First-principles data

hybrid DFT (HSE06) predicts that the (100) surface of Tl2ZnSiTe4 [I-42m] (4.2 Å film) has a surface energy of 0.18 J/m2. DFT (r2SCAN) predicts that cobalt replacing germanium (CoGe) in kesterite Cu₂ZnGeS₄ [I4̄, No. 82] (1 out of 5) has a net spin moment of the cell of 1.016 μB and a largest spin moment on one atom of 1.994 μB. DFT (r2SCAN) gives arsenic replacing selenium (AsSe) (3-fold site) in monoclinic BaSiSe₃ [C2/m, No. 12] (16.7% As-doped) a lattice constant a of 10.80 Å, a lattice constant b of 9.403 Å, a lattice constant c of 5.584 Å, a mean distance from the doped site to its 2 nearest neighbours of 2.366 Å and a change in volume per atom of -2.845 %. DFT (r2SCAN) gives rhombohedral Pt₆Al₅In₃Si [R3, No. 146] a density of 10.80 g/cm³, a mean distance to the nearest neighbour of 2.587 Å, a lattice constant a of 7.386 Å, a lattice constant c of 16.38 Å, a mean distance from In to its 11 nearest neighbours of 2.919 Å and a mean distance from Al to its 11 nearest neighbours of 2.847 Å. SevenNet-l3i5 (machine-learned potential) gives orthorhombic CaFeO₃(1 0 0) [Pnma, No. 62] (5.3-Å-thick slab) a surface energy of 0.75 J/m2. DFT-PBEsol predicts that the (010) surface of TbSeO3Cl [Pnma] (7.0 Å film) has a surface energy of 0.37 J/m2. MS-B86bl gives tetragonal Ta₃W₂Ru [P4/mmm, No. 123] (remark: doubtful: it includes the strain energy of another functional's geometry) a formation energy of -0.23 eV/atom. r²SCAN+D3(BJ)-ATM predicts that a nanosheet of ScOI has an electron affinity of 3.69 eV. DFT-PBEsol gives orthorhombic Ge₃O₄(0 1 0) [Pbam, No. 55] (20.9-Å-thick slab) an electron affinity of 4.11 eV. hybrid DFT (HSE06) predicts that In2Ga3P5 [I-4m2] has a calculated widest gap near the Fermi level of 1.951 eV and a calculated gap between filled and empty levels of 1.951 eV. Experimentally, Ga0.6In0.4P (alloy, F-43m) has an optical gap of 1.85 eV (approximate, 3.5-4 nm film made by ion implantation on GaP(111), optical absorption). DFT (r2SCAN) predicts that La2YLuO4Te2 [Amm2] has a transverse speed of sound in a polycrystal of 2.032 km/s and an elastic Debye temperature of 248.0 K. DFT (r2SCAN) predicts that cubic Laves phase LaIr₂ has a density of states within about 0.4 eV of the Fermi level of 0.663 states/eV per atom. hybrid DFT (HSE06) gives Ca6O5F [C2/m] a density of states within about 0.4 eV of the Fermi level of 0.181 states/eV per atom. r²SCAN+D3(BJ) predicts that sulfur replacing arsenic (SAs) (site 2 of 2) in tetragonal ordered InAs₀.₇₅Sb₀.₂₅ [P4̄m2, No. 115] (1 out of 12) (remark: doubtful) has a substitution energy of -0.40 eV. DFT-PBEsol gives monoclinic Au₂Ag₃Zn₆ [C2/m, No. 12] a volume of 16.1 Å³/atom. hybrid DFT (HSE06) predicts that Hg substituting for In (site 2 of 3) in In2PAs [I212121] (1 in 16) has a calculated widest gap near the Fermi level of 0.688 eV and a calculated gap between filled and empty levels of 0.000 eV. DFT (r2SCAN) predicts that rubidium replacing barium (RbBa) (12-fold site) in rhombohedral Ba₈Sr₆Ir [R3̄, No. 148] (1 out of 16) has a substitution energy of 0.33 eV. DFT (r2SCAN) predicts that antimony replacing silicon (SbSi) (site 1 of 2) in tetragonal CaLaAg₄Si₄ [P4/mmm, No. 123] (1 out of 16) has a density of states within about 0.4 eV of the Fermi level of 0.260 states/eV per atom. DFT (r2SCAN) predicts that orthorhombic CuFeCoGe₂ [Pmma, No. 51] (remark: doubtful: the cells may be in different spin or electronic states, so their differences needn't come from the stated change) has a shear modulus (Hill average) of 100.6 GPa and a Young's modulus (Hill average) of 255.9 GPa. DFT-PBEsol predicts that calcium replacing copper (CaCu) in tetra-auricupride (AuCu) (1 out of 16) has a density of states within about 0.4 eV of the Fermi level of 0.308 states/eV per atom. PET-OMat-S (machine-learned potential) predicts that a neutral sulfur vacancy (VS) (6-fold site) in a sheet of CaBi₂S₄ (28-atom supercell, referenced to the pure elements) has a formation energy of 2.77 eV. hybrid DFT (HSE06) predicts that tetragonal CdAs₂ [I4₁22, No. 98] has a calculated widest gap near the Fermi level of 0.945 eV and a calculated gap between filled and empty levels of 0.945 eV. When CdAs2 (I4122) is measured, the band gap is 1.0 eV (298 K). PET-MAD-S 1.6 (machine-learned potential) gives BaMgCdPAs [Cmc21] a bulk modulus of 50 GPa. DFT-PBEsol predicts that eta-Mn₃N₂(1 1 0) [I4/mmm, No. 139] (7.9-Å-thick slab) (remark: not the ground state) has a surface energy of 1.18 J/m2.